{"formula": "Na2InGaS4", "sg": "I-4", "xc": "r²SCAN", "formation enthalpy [eV atom⁻¹]": -1.12}
{"formula": "strontium orthostannate", "sg": "Cmce", "xc": "LAK", "remark": "doubtful: it includes the strain energy of another functional's geometry", "formation enthalpy [eV atom⁻¹]": -2.70}
{"formula": "In3GaAsN2Sb", "sg": "Cm", "xc": "r²SCAN", "formation enthalpy [eV atom⁻¹]": -0.04}
{"formula": "PdNiF6", "sg": "R-3", "xc": "mBEEF", "remark": "doubtful: it includes the strain energy of another functional's geometry", "formation enthalpy [eV atom⁻¹]": -1.83}
{"formula": "Ag2PbSTe2", "sg": "Cmc21", "xc": "PBEsol", "formation enthalpy [eV atom⁻¹]": -0.02}
{"formula": "Ga5P4As", "sg": "Imm2", "xc": "PET-OMat-S+D3(BJ) (machine-learned potential)", "formation enthalpy [eV atom⁻¹]": -0.38}
{"formula": "LiMgLaPd2", "sg": "I-4m2", "xc": "HSE06", "formation enthalpy [eV atom⁻¹]": -0.73}
{"formula": "Cs2SrZnI2Br4", "sg": "I4/mmm", "xc": "MACE-MPA-0 (machine-learned potential)", "formation enthalpy [eV atom⁻¹]": -1.64}
{"formula": "Pb5ZnS3Se3", "sg": "R3", "xc": "MACE-MPA-0 (machine-learned potential)", "formation enthalpy [eV atom⁻¹]": -0.44}
{"formula": "MgInAlO4", "sg": "R3m", "xc": "LDA", "remark": "doubtful: it includes the strain energy of another functional's geometry", "formation enthalpy [eV atom⁻¹]": -2.79}
{"formula": "Pt4TiGa3Ge4", "sg": "P-43m", "xc": "PBEsol", "formation enthalpy [eV atom⁻¹]": -0.56}
{"formula": "Ba2Zn4AlGaIn2", "sg": "Amm2", "xc": "HSE06", "formation enthalpy [eV atom⁻¹]": -0.31}
{"formula": "Y3RuZn2", "sg": "P4/mmm", "xc": "SevenNet-0 (machine-learned potential)", "formation enthalpy [eV atom⁻¹]": -0.39}
{"formula": "RbKAuSb", "sg": "P21/m", "xc": "HSE06", "remark": "doubtful: it includes the strain energy of another functional's geometry", "formation enthalpy [eV atom⁻¹]": -0.55}
{"formula": "Ti5W", "sg": "Cmmm", "xc": "OFR2", "remark": "doubtful: it includes the strain energy of another functional's geometry", "formation enthalpy [eV atom⁻¹]": 0.04}
{"formula": "As3AlN3P", "sg": "P3m1", "xc": "r²SCAN", "formation enthalpy [eV atom⁻¹]": 0.25}
{"formula": "Mo4Se5Te3", "sg": "P3m1", "xc": "optB88-vdW", "formation enthalpy [eV atom⁻¹]": -0.46}
{"formula": "IrCuAl2", "sg": "P63mc", "xc": "PBEsol", "formation enthalpy [eV atom⁻¹]": -0.52}
{"formula": "ZnYGaSe2STe", "sg": "P1", "xc": "r²SCAN", "remark": "doubtful: it relaxed to a cell whose proportions differ from the given one's by over 8%", "formation enthalpy [eV atom⁻¹]": -1.09}
{"formula": "Ni4TeS3", "sg": "Pm", "xc": "r²SCAN+rVV10", "formation enthalpy [eV atom⁻¹]": -0.39}
{"formula": "ZrMo3Ge2", "sg": "I4mm", "xc": "PET-MAD-S 1.6 (machine-learned potential)", "remark": "doubtful: it relaxed to a cell whose proportions differ from the given one's by over 8%", "formation enthalpy [eV atom⁻¹]": -0.23}
{"formula": "TaSn3S5Te2Se", "sg": "Pm", "xc": "r²SCAN", "remark": "doubtful: it includes the strain energy of another functional's geometry", "formation enthalpy [eV atom⁻¹]": -0.50}
{"formula": "Sn6STe5", "sg": "C2/m", "xc": "MACE-MPA-0 (machine-learned potential)", "formation enthalpy [eV atom⁻¹]": -0.31}
{"formula": "Pt3PdSi2", "sg": "C222", "xc": "PBEsol", "formation enthalpy [eV atom⁻¹]": -0.74}
{"formula": "AgIn3As2Te2", "sg": "P-4m2", "xc": "PBEsol", "formation enthalpy [eV atom⁻¹]": -0.20}
{"formula": "SnSi2Ge3", "sg": "P3m1", "xc": "MS-B86bl", "formation enthalpy [eV atom⁻¹]": 0.10}
{"formula": "CdZnSnSe4", "sg": "I-4", "xc": "r²SCAN+rVV10", "formation enthalpy [eV atom⁻¹]": -0.61}
{"formula": "LaNaS2", "sg": "R3m", "xc": "HSE06", "formation enthalpy [eV atom⁻¹]": -1.97}
{"formula": "V3Cr2W7", "sg": "Immm", "xc": "r²SCAN", "formation enthalpy [eV atom⁻¹]": -0.01}
{"formula": "In2GaAl3N6", "sg": "P31m", "xc": "WC", "remark": "doubtful: it includes the strain energy of another functional's geometry", "formation enthalpy [eV atom⁻¹]": -0.92}
{"formula": "CsScSe2", "sg": "R-3m", "xc": "PBEsol", "formation enthalpy [eV atom⁻¹]": -1.60}
{"formula": "Zr3Ir2In3", "sg": "P-62m", "xc": "r²SCAN", "formation enthalpy [eV atom⁻¹]": -0.74}